Calculated properties

Ti3Ag (P4/nmm), Cd atom occupying an Ag lattice site, 1 in 8
functional: DFT-PBEsol
substitutional energy: -0.15 eV

PbSnS2 (C2/m), (010) surface, 8.2 Å film
functional: HISS
theoretical E_g (direct): 2.183 eV

Cu2ZnAsS4 (I-42m), P atom occupying a S lattice site, 1 in 16
functional: PET-OMat-S (machine-learned potential)
substitutional energy: 0.60 eV

BaIn3Bi(1 0 0) surface (I4mm), 7.3 Å film
functional: DFT (LDA)
remark: doubtful: it includes the strain energy of another functional's geometry
surface energy: 0.54 J m-2

Ba2LaRuO6 (P-1), F atom occupying an O lattice site (site 3 of 3), 1 in 24
functional: DFT-PBEsol
remark: not the ground state
total spin moment m_s of the cell: 11 μ_B
maximum site-projected spin moment: 1.568 μ_B

TaCoNiSi3 (R3m), As atom occupying a Si lattice site (next to 3 Co and 1 Ni), 1 in 12
functional: optPBE-vdW
remark: doubtful: it includes the strain energy of another functional's geometry
substitutional energy: 0.74 eV

Mo3VS5Se3 (P3m1), neutral Se self-interstitial, 36-atom cell, from the pure elements
functional: r²SCAN+D3(BJ)
formation energy: 1.88 eV

ScTiN(1 0 0) surface (Pnma), 5.3 Å film
functional: MS-PBEl
remark: doubtful: the cells may differ in a second way, such as a distortion that only some of them made, so their differences needn't come from the stated change
density of states within about 0.2 eV of the Fermi energy: 0.841 states/eV per atom